DFT results

[rev-vdW-DF2//r²SCAN+rVV10] NH2/NH-terminated amorphous Si3N4 (4.3 NH2/nm², 4.3 NH/nm²), reaction N-H* + WCl5 → N-WCl4* + HCl at a full inhibitor layer of acetylacetone (enol) (bound by Hacac + NH2* → C5H7O2* + NH3; 3.4 per nm²), less one molecule per cell,, 1.16 nm² surface unit cell (remark: not checked against measurements; from a constrained structure, not a true saddle; its edge-sharing tetrahedra may be unusually reactive; one patch of a glass that a learned potential made; the slab has a lower form; the true top may be higher): apparent barrier (transition state vs. separated reactants) = 0.44 eV, activation barrier from the adsorbed state = 2.07 eV, TS energy on the inhibited surface relative to that on the uninhibited surface, each at its best site = 1.75 eV
[rev-vdW-DF2//r²SCAN+rVV10] bare W(110) slab, reaction HfCp(NMe2)3 → C11H22HfN3* + H* (by C-H scission; HfCp(NMe2)3 = (cyclopentadienyl)tris(dimethylamido)hafnium) at a full inhibitor layer of butylamine (bound by BuNH2 → C4H10N* + ½ H2; 6.1 per nm²), less one molecule per cell,, 1.48 nm² surface unit cell (remark: not checked against measurements; from a constrained structure, not a true saddle; the inhibitors move aside, over an unknown barrier): apparent barrier (transition state vs. separated reactants) = 5.24 eV, activation barrier from the adsorbed state = 5.88 eV, TS energy on the inhibited surface relative to that on the uninhibited surface, each at its best site = 7.91 eV